DFT results

Mn3Co4Pt3 (P3m1) by MACE-MPA-0 (machine-learned potential) -> stiffness matrix element C44 54.35 GPa, VRH Poisson's ratio 0.289, speed of sound (longitudinal, polycrystalline) 4.582 km s⁻¹, transverse acoustic velocity v_T in polycrystalline form 2.496 km s⁻¹, elastic-constant Debye temperature T_D 352.9 K
ZnIn2GeAs4 (I-42m), on the lattice of ZnIn2SnAs4 by DFT (PBEsol) -> stiffness matrix element C44 38.59 GPa, VRH Poisson's ratio 0.239, speed of sound (longitudinal, polycrystalline) 4.086 km s⁻¹, transverse acoustic velocity v_T in polycrystalline form 2.393 km s⁻¹, elastic-constant Debye temperature T_D 264.4 K
BaLa₅O₈ (#82) by SevenNet-0 (machine-learned potential) (remark: doubtful: the cell is unstable against strain in DFT) -> stiffness matrix element C44 25.81 GPa, VRH Poisson's ratio 0.386, speed of sound (longitudinal, polycrystalline) 4.269 km s⁻¹, transverse acoustic velocity v_T in polycrystalline form 1.839 km s⁻¹, elastic-constant Debye temperature T_D 245.6 K
CoRuAl (#156), at the lattice parameters of CoAgAl by DFT (r2SCAN) (remark: doubtful) -> stiffness matrix element C44 62.46 GPa, VRH Poisson's ratio 0.232, speed of sound (longitudinal, polycrystalline) 5.413 km s⁻¹, transverse acoustic velocity v_T in polycrystalline form 3.198 km s⁻¹, elastic-constant Debye temperature T_D 432.4 K
Mn₂Ni₃ (#166) by MEAM (force field) -> stiffness matrix element C44 48.11 GPa, VRH Poisson's ratio 0.331, speed of sound (longitudinal, polycrystalline) 5.440 km s⁻¹, transverse acoustic velocity v_T in polycrystalline form 2.736 km s⁻¹, elastic-constant Debye temperature T_D 404.2 K
Mg₃HfCo₈ (#156) by MACE-MPA-0 (machine-learned potential) -> stiffness matrix element C44 53.88 GPa, VRH Poisson's ratio 0.313, speed of sound (longitudinal, polycrystalline) 5.365 km s⁻¹, transverse acoustic velocity v_T in polycrystalline form 2.801 km s⁻¹, elastic-constant Debye temperature T_D 393.4 K
LiHg₂TlSe₄ (#121) by DFT (PBEsol) -> stiffness matrix element C44 17.97 GPa, VRH Poisson's ratio 0.359, speed of sound (longitudinal, polycrystalline) 2.800 km s⁻¹, transverse acoustic velocity v_T in polycrystalline form 1.314 km s⁻¹, elastic-constant Debye temperature T_D 145.2 K
AuSbO₂ (#166) by MACE-MPA-0 (machine-learned potential) -> stiffness matrix element C44 10.59 GPa, VRH Poisson's ratio 0.403, speed of sound (longitudinal, polycrystalline) 3.368 km s⁻¹, transverse acoustic velocity v_T in polycrystalline form 1.357 km s⁻¹, elastic-constant Debye temperature T_D 175.7 K
BaPdMnGa (#160) by SevenNet-0 (machine-learned potential) -> stiffness matrix element C44 10.09 GPa, VRH Poisson's ratio 0.344
BeSc2SiN4 (I-42m) by PET-OMat-S (machine-learned potential) -> stiffness matrix element C44 35.72 GPa, VRH Poisson's ratio 0.384, speed of sound (longitudinal, polycrystalline) 7.840 km s⁻¹, transverse acoustic velocity v_T in polycrystalline form 3.409 km s⁻¹, elastic-constant Debye temperature T_D 507.4 K
Al₈Pb (#139), at the lattice parameters of Al₈Ge by PET-MAD-S 1.6 (machine-learned potential) -> stiffness matrix element C44 45.76 GPa, VRH Poisson's ratio 0.362, speed of sound (longitudinal, polycrystalline) 5.893 km s⁻¹, transverse acoustic velocity v_T in polycrystalline form 2.744 km s⁻¹, elastic-constant Debye temperature T_D 363.9 K
K₆AsBi (#187) by DFT (PBEsol) -> stiffness matrix element C44 4.54 GPa, VRH Poisson's ratio 0.296, speed of sound (longitudinal, polycrystalline) 2.794 km s⁻¹, transverse acoustic velocity v_T in polycrystalline form 1.505 km s⁻¹, elastic-constant Debye temperature T_D 145.8 K
Fe₆BGe₂ (#189) by MACE-MPA-0 (machine-learned potential) -> stiffness matrix element C44 101.9 GPa, VRH Poisson's ratio 0.310, speed of sound (longitudinal, polycrystalline) 5.529 km s⁻¹, transverse acoustic velocity v_T in polycrystalline form 2.898 km s⁻¹, elastic-constant Debye temperature T_D 431.3 K
Mo₄CoRh (#216) by DFT (PBEsol) -> stiffness matrix element C44 95.11 GPa, maximum local spin moment 1.319 μ_B, VRH Poisson's ratio 0.334, speed of sound (longitudinal, polycrystalline) 5.832 km s⁻¹, transverse acoustic velocity v_T in polycrystalline form 2.912 km s⁻¹, elastic-constant Debye temperature T_D 393.6 K
LaCoPb (#129) by MACE-MPA-0 (machine-learned potential) -> stiffness matrix element C44 10.41 GPa, VRH Poisson's ratio 0.325
Nb₂NiAl₃ (#166) by MACE-MPA-0 (machine-learned potential) -> stiffness matrix element C44 94.99 GPa, VRH Poisson's ratio 0.244, speed of sound (longitudinal, polycrystalline) 7.034 km s⁻¹, transverse acoustic velocity v_T in polycrystalline form 4.092 km s⁻¹, elastic-constant Debye temperature T_D 547.1 K
Si₅C₂Ge₃ (#160) by MACE-MPA-0 (machine-learned potential) -> stiffness matrix element C44 38.30 GPa, VRH Poisson's ratio 0.320, empirical Vickers hardness estimate 4.863 GPa, speed of sound (longitudinal, polycrystalline) 5.655 km s⁻¹, transverse acoustic velocity v_T in polycrystalline form 2.910 km s⁻¹, elastic-constant Debye temperature T_D 379.6 K
Co₃Pt₂Pd₅ (#123) by EAM (force field) -> stiffness matrix element C44 94.27 GPa, VRH Poisson's ratio 0.366, speed of sound (longitudinal, polycrystalline) 4.879 km s⁻¹, transverse acoustic velocity v_T in polycrystalline form 2.244 km s⁻¹, elastic-constant Debye temperature T_D 313.9 K
V4C2SnGe (P-6m2) by DFT (PBEsol) -> stiffness matrix element C44 119.1 GPa, VRH Poisson's ratio 0.270, speed of sound (longitudinal, polycrystalline) 6.719 km s⁻¹, transverse acoustic velocity v_T in polycrystalline form 3.774 km s⁻¹, elastic-constant Debye temperature T_D 541.4 K
Ag₇Cu (#166) by PET-OMat-S (machine-learned potential) -> stiffness matrix element C44 19.52 GPa, VRH Poisson's ratio 0.387, speed of sound (longitudinal, polycrystalline) 3.472 km s⁻¹, transverse acoustic velocity v_T in polycrystalline form 1.493 km s⁻¹, elastic-constant Debye temperature T_D 194.9 K
CaCoAgSi2 (I-4m2), on the lattice of CaCoCuSi2 by SevenNet-0 (machine-learned potential) -> stiffness matrix element C44 41.68 GPa, VRH Poisson's ratio 0.393, speed of sound (longitudinal, polycrystalline) 6.376 km s⁻¹, transverse acoustic velocity v_T in polycrystalline form 2.681 km s⁻¹, elastic-constant Debye temperature T_D 360.9 K
BeCu₂TiSe₄ (#121) by PET-OMAD-S (machine-learned potential) -> stiffness matrix element C44 20.82 GPa, VRH Poisson's ratio 0.394, speed of sound (longitudinal, polycrystalline) 4.308 km s⁻¹, transverse acoustic velocity v_T in polycrystalline form 1.801 km s⁻¹, elastic-constant Debye temperature T_D 223.5 K
Rb₃KIn₄P₄H₄ (#160) by PET-OMAD-S (machine-learned potential) -> stiffness matrix element C44 17.51 GPa, VRH Poisson's ratio 0.245, speed of sound (longitudinal, polycrystalline) 3.778 km s⁻¹, transverse acoustic velocity v_T in polycrystalline form 2.195 km s⁻¹, elastic-constant Debye temperature T_D 251.7 K
Sc₂TiO₃ (#164) by MACE-MPA-0 (machine-learned potential) -> stiffness matrix element C44 86.33 GPa, VRH Poisson's ratio 0.322, speed of sound (longitudinal, polycrystalline) 8.052 km s⁻¹, transverse acoustic velocity v_T in polycrystalline form 4.124 km s⁻¹, elastic-constant Debye temperature T_D 619.9 K